Simulation summary

Formula & Space group & Theory & Result \\
\hline
Y4C7 & P21/c & r²SCAN+rVV10 & shear modulus G 69 GPa; Young's modulus 174 GPa \\
Ir1 Os2 & Cmcm, No. 63 & r2SCAN meta-GGA & compression modulus 412 GPa \\
Ge2 Hf2 Zr1(110) & P4/mbm, No. 127 & r2SCAN meta-GGA & surface energy σ 2.08 J/m² \\
Br5 Cs2 Mn1 & P4/mmm, No. 123 & r²SCAN+rVV10 & net spin moment 0.00 μ_B/atom \\
In3 Pt2 Tb3(10-10) & P-62m, No. 189 & r2SCAN meta-GGA & work function 3.80 eV \\
Zr2Zn3Al & R-3m & r2SCAN meta-GGA & compression modulus 115 GPa \\
Pd2 Ta5 & I4/mmm, No. 139 & r2SCAN meta-GGA & shear modulus G 72 GPa; Young's modulus 195 GPa \\
Fe6 Ge6 Na1 & P6/mmm, No. 191 & r2SCAN meta-GGA & largest site-resolved magnetic moment 2.49 μB; μ_0M 0.00 T; magnitude of the spin polarization at the Fermi level 0.00 %; energy gain of the FM state over the most stable alternative spin configuration -36 meV per magnetic atom \\